Computed values

According to r2SCAN meta-GGA, Sr3BN3 (space group P4/mmm) (on the lattice of Ca3BN3) has an average nearest-neighbor distance ⟨d_NN⟩ of 1.929 Å and an average distance from the Sr site to its first coordination shell of 2.520 Å. At the PET-OMat-S (machine-learned potential) level, Sr2CaGaN3 (space group P4/mmm) (+1.8% [110]/[001] shear strain) shows a wavenumber of the lowest-lying optical phonon at the Brillouin zone centre (negative if imaginary) of 36.99 cm⁻¹.